First-principles data

Task: estimate the DFT-LDA result for Pd at the Ru position (Pd(Ru)) in CaRuRhC2 [No. 119] (1 in 5).
Answer: density of states within about 0.4 eV of the Fermi level 0.307 states/eV per atom

Q: What does DFT (r2SCAN) give for Au3In4Sn2 [No. 164]?
A: The density of states within about 0.4 eV of the Fermi level is 0.346 states/eV per atom.